Within r2SCAN meta-GGA, V4W3Al (space group Im-3m) is found to have a redness a* less yellowness b* of 4.7.